First-principles data

Formula	Symmetry	Functional	Result
Cd3TeO6	P21/c	HSE06	computed minimum direct energy gap 2.44 eV; mass per unit volume 7.41 g/cm3; E<sub>compound</sub> − E<sub>competing</sub> phases 27 meV/atom
Mg<sub>4</sub>KAs<sub>3</sub>	P4/mmm	r2SCAN+rVV10	atomic volume 25.0 Å^3/atom
ordered Ga<sub>0.5</sub>Al<sub>1.5</sub>O<sub>3</sub>	R3	PBE	heat of formation -2.67 eV/atom
TaMnCo2	Fm-3m	r²SCAN	maximum local magnetic moment 3.56 μ_B; saturation magnetization 1.33 T; absolute DOS spin polarization at E<sub>F</sub> 81 %; E(lowest non-FM order) − E(FM) 115 meV per magnetic atom